Computed values

barium aluminum tantalate in Fm-3m, at 5 GPa
functional: vdW-DF-cx
average volume per atom: 12 A^3/atom

Hf2NbC3 in P-3m1, +0.8% uniaxial strain along [0001]
functional: DFT (PBEsol)
average volume per atom: 12 A^3/atom

Pb2Sn2S3Se in R-3m
functional: MACE-MPA-0 (machine-learned potential)
average volume per atom: 27 A^3/atom

Ag2YLa in P4/mmm
functional: DFT (r2SCAN)
average volume per atom: 26 A^3/atom